{"formula": "rhombohedral In2PbFeCl6", "sg": "R-3, No. 148", "case": "-2.4% [11-20] uniaxial strain, lateral dimensions fixed", "xc": "PBEsol+DMFT", "largest lasting moment of a d shell in the paramagnet [μB]": 3.826, "largest instantaneous moment of a d shell [μB]": 3.851}
{"formula": "hexagonal HfNi7", "sg": "P-6m2, No. 187", "case": "under +1.2% shear between [1-100] and [0001]", "xc": "PBEsol+DMFT", "largest lasting moment of a d shell in the paramagnet [μB]": 0.276, "largest instantaneous moment of a d shell [μB]": 1.048, "mass enhancement of the quasiparticles": 1.788}
{"formula": "orthorhombic CaPdMn", "sg": "Imma, No. 74", "xc": "PBEsol+DMFT", "remark": "not the ground state", "largest lasting moment of a d shell in the paramagnet [μB]": 3.610, "largest instantaneous moment of a d shell [μB]": 3.710}
{"formula": "orthorhombic Ti4Si3O", "sg": "Cmmm, No. 65", "xc": "PBEsol+DMFT", "largest lasting moment of a d shell in the paramagnet [μB]": 0.186, "largest instantaneous moment of a d shell [μB]": 1.595, "mass enhancement of the quasiparticles": 1.219}
{"formula": "Y2Mo2O7", "sg": "Fd-3m", "case": "+0.8% uniaxial strain along [001]", "xc": "PBEsol+DMFT", "largest lasting moment of a d shell in the paramagnet [μB]": 1.685, "largest instantaneous moment of a d shell [μB]": 2.153, "mass enhancement of the quasiparticles": 4.282}
{"formula": "monoclinic TiNbO4", "sg": "C2/m, No. 12", "xc": "PBEsol+DMFT", "largest lasting moment of a d shell in the paramagnet [μB]": 0.231, "largest instantaneous moment of a d shell [μB]": 1.396, "mass enhancement of the quasiparticles": 1.350}
{"formula": "In3Cu2Co2Sb3", "sg": "P3m1", "xc": "PBEsol+DMFT", "largest lasting moment of a d shell in the paramagnet [μB]": 0.190, "largest instantaneous moment of a d shell [μB]": 1.365, "mass enhancement of the quasiparticles": 1.237}
{"formula": "tetragonal chromium monoboride", "case": "at 15 GPa", "xc": "PBEsol+DMFT", "largest lasting moment of a d shell in the paramagnet [μB]": 0.116, "largest instantaneous moment of a d shell [μB]": 1.842, "mass enhancement of the quasiparticles": 1.215}
{"formula": "monoclinic Ti4CoSe8", "sg": "C2/m, No. 12", "xc": "PBEsol+DMFT", "largest lasting moment of a d shell in the paramagnet [μB]": 1.581, "largest instantaneous moment of a d shell [μB]": 1.838}
{"formula": "orthorhombic MgCu2ZnO4", "sg": "Pmm2, No. 25", "case": "Pmm2 atomic arrangement with 100% mixed pairs", "xc": "PBEsol+DMFT", "largest lasting moment of a d shell in the paramagnet [μB]": 0.868, "largest instantaneous moment of a d shell [μB]": 0.942}
{"formula": "triclinic C10H2CuF12O4", "sg": "P-1, No. 2", "case": "at 1 GPa", "xc": "PBEsol+DMFT", "largest lasting moment of a d shell in the paramagnet [μB]": 0.831, "largest instantaneous moment of a d shell [μB]": 0.932}
{"formula": "CoNi5", "sg": "P-62m", "xc": "PBEsol+DMFT", "largest lasting moment of a d shell in the paramagnet [μB]": 1.267, "largest instantaneous moment of a d shell [μB]": 1.753, "mass enhancement of the quasiparticles": 2.451}
{"formula": "cubic MoMnIrGe", "sg": "F-43m, No. 216", "case": "+1% [001] uniaxial strain", "xc": "PBEsol+DMFT", "largest lasting moment of a d shell in the paramagnet [μB]": 2.742, "largest instantaneous moment of a d shell [μB]": 3.069}
{"formula": "tetragonal Mn2Ir2Co2GaSi", "sg": "P-4m2, No. 115", "case": "under biaxial strain of -0.75% in the (001) plane", "xc": "PBEsol+DMFT", "largest lasting moment of a d shell in the paramagnet [μB]": 3.560, "largest instantaneous moment of a d shell [μB]": 3.718}
{"formula": "monoclinic Ca2NiN2", "sg": "C2/m, No. 12", "case": "+1% [010] uniaxial strain, lateral dimensions fixed", "xc": "PBEsol+DMFT", "largest lasting moment of a d shell in the paramagnet [μB]": 0.053, "largest instantaneous moment of a d shell [μB]": 1.044}
{"formula": "rhombohedral ZnCuSn2O6", "sg": "R3, No. 146", "xc": "PBEsol+DMFT", "largest lasting moment of a d shell in the paramagnet [μB]": 0.932, "largest instantaneous moment of a d shell [μB]": 0.970}
{"formula": "Mg2HfZrRh2Ga2", "sg": "P-4m2", "case": "P-4m2 order with 67% unlike pairs", "xc": "PBEsol+DMFT", "largest lasting moment of a d shell in the paramagnet [μB]": 0.064, "largest instantaneous moment of a d shell [μB]": 1.174, "mass enhancement of the quasiparticles": 1.053}
{"formula": "MoRhCo6", "sg": "P4/mmm", "xc": "PBEsol+DMFT", "largest lasting moment of a d shell in the paramagnet [μB]": 0.629, "largest instantaneous moment of a d shell [μB]": 1.759, "mass enhancement of the quasiparticles": 1.701}
{"formula": "NiTi austenite", "xc": "PBEsol+DMFT", "largest lasting moment of a d shell in the paramagnet [μB]": 0.209, "largest instantaneous moment of a d shell [μB]": 1.651, "mass enhancement of the quasiparticles": 1.302}
{"formula": "tetragonal CuCo3Al2", "sg": "P4/mmm, No. 123", "case": "constrained to the TiCo3Al2 lattice", "xc": "PBEsol+DMFT", "largest lasting moment of a d shell in the paramagnet [μB]": 0.430, "largest instantaneous moment of a d shell [μB]": 1.452, "mass enhancement of the quasiparticles": 1.747}
{"formula": "monoclinic Cu3Ni3Sn2", "sg": "Pm, No. 6", "case": "under biaxial strain of -1.2% in the (010) plane", "xc": "PBEsol+DMFT", "largest lasting moment of a d shell in the paramagnet [μB]": 0.063, "largest instantaneous moment of a d shell [μB]": 0.951, "mass enhancement of the quasiparticles": 1.253}
{"formula": "rhombohedral Ca2Ni3As", "sg": "R-3m, No. 166", "case": "under +3.6% shear between [0001] and [11-20]", "xc": "PBEsol+DMFT", "largest lasting moment of a d shell in the paramagnet [μB]": 0.076, "largest instantaneous moment of a d shell [μB]": 0.940, "mass enhancement of the quasiparticles": 1.261}
{"formula": "monoclinic Mn2Pd3Ni", "sg": "C2/m, No. 12", "xc": "PBEsol+DMFT", "largest lasting moment of a d shell in the paramagnet [μB]": 4.014, "largest instantaneous moment of a d shell [μB]": 4.097}
{"formula": "orthorhombic Ir3Fe3Cu2", "sg": "Cmmm, No. 65", "case": "under biaxial strain of -3.6% in the (001) plane", "xc": "PBEsol+DMFT", "largest lasting moment of a d shell in the paramagnet [μB]": 2.264, "largest instantaneous moment of a d shell [μB]": 2.571}